First-principles data

1. gaseous (cyclopentadienyl)trimethoxotitanium (TiCp(OMe)3), C atom (bonded to 3 H and O; one of 3 alike), isolated molecule: r2SCAN on r2SCAN+rVV10 geometries net Bader charge of the carbon atom in the ground state 0.56 e, Bader charge of C with the core hole (hole charge included) -0.50 e, range of initial-state C 1s core-level shifts among like atoms (max − min) 0.18 eV